formula	symmetry	case	theory	remark	result	lab value
orthorhombic CdTe	Pnnm, orthorhombic	-	r2SCAN+rVV10	-	density 5.71 g/cm³; energy above the convex hull of competing phases 20 meV atom⁻¹; crystal binding energy relative to isolated atoms 2.41 eV per atom	CdTe (F-43m): density 5.854 g/cm³ (given as specific gravity), cohesive energy 2.06 eV per atom (heats of formation)
TiTaCo3Ga	P3m1	-	r2SCAN meta-GGA	-	magnetic moment 0.50 μB/atom	-
ThCr2Si2-type SmNi₂As₂ (105) surface	-	spin-restricted	r2SCAN meta-GGA	-	surface formation energy 0.87 J m⁻²	-
hexagonal W₃MoN₆	P6₃/mcm, hexagonal	-	DFT (PBEsol)	-	bulk modulus B 274 GPa	-
rhombohedral SnGeO₃	R-3, rhombohedral	-	the RPA on parting layers (on PBEsol's orbitals, with r2SCAN+rVV10's spacing and relaxation)	-	exfoliation energy per unit area at the RPA level 10.6 meV Å⁻²	-
tetragonal Tl₂CdTe₄ (114) surface	I-4, tetragonal	-	r2SCAN+rVV10	-	surface formation energy 0.36 J m⁻²	-
InVO4	Pnma	(011) surface	r2SCAN+rVV10	-	surface formation energy 1.04 J m⁻²	-
orthorhombic MgRhSn₂ (041) surface	Cmcm, orthorhombic	-	r2SCAN meta-GGA	-	surface formation energy 0.82 J m⁻²	-
NiBe3	Fm-3m	-	r2SCAN meta-GGA	-	bulk modulus B 161 GPa	-
rhombohedral Ba₃LaBC₂₅F₅	R3, rhombohedral	-	r2SCAN meta-GGA	-	volume per atom 11.7 Å³/atom	-
monoclinic KSc₈Zr₁₂C₁₆S₂Cl₆	C2/m, monoclinic	-	r2SCAN meta-GGA	-	formation energy from the elements -1.31 eV per atom	-
MgNb2O4	Pbcn	-	DFT (PBEsol)	-	shear modulus 105 GPa; Young's modulus (Y) 260 GPa	-
orthorhombic Mn₂Os₃Si (010) surface	Immm, orthorhombic	-	r2SCAN meta-GGA	-	work function Φ 4.94 eV	-
monoclinic AlP	P2/m, monoclinic	-	r2SCAN meta-GGA	-	magnetic moment 0.00 μB/atom	-
monoclinic PbSbF₇	P2₁, monoclinic	-	HSE06 hybrid DFT	-	calculated E_g 4.89 eV	-
rhombohedral Cs₂CaHgF₆	R3, rhombohedral	-	r2SCAN meta-GGA	-	magnetic moment 0.00 μB/atom	-
RuC	F-43m	(111) surface	r2SCAN meta-GGA	may be polar	surface formation energy 2.09 J m⁻²	-
Rh2TlAs2	Amm2	-	r2SCAN meta-GGA	-	contribution of {001} to the surface area of the equilibrium crystal shape (ECS) 73 %	-
GaCrV3MoO9	P321	-	HSE06 hybrid DFT	-	calculated E_g 2.12 eV	-
cubic Sr₃Lu₂Si₃O₁₂	Ia-3d, cubic	-	r2SCAN meta-GGA	-	density 5.69 g/cm³; energy above the convex hull of competing phases 0 meV atom⁻¹; crystal binding energy relative to isolated atoms 6.53 eV per atom	-
PdHf2S4	C2/m	-	r2SCAN meta-GGA	-	volume per atom 20.7 Å³/atom	-
rhombohedral Sr₃(BO₃)₂	R-3c, rhombohedral	-	r2SCAN+U ΔSCF, scaled to measurement	-	position of the lowest-energy 4f-5d absorption band of trivalent cerium 3.48 eV; E_em(Ce³⁺, 5d → 4f) 3.09 eV	-
orthorhombic PbLu₂Se₄ (100) surface	Pnma, orthorhombic	-	r2SCAN+rVV10	-	ionization potential (IP) 4.88 eV	-
monoclinic BSe (20-1) surface	C2/m, monoclinic	-	r2SCAN+rVV10	-	ionization potential (IP) 5.55 eV	-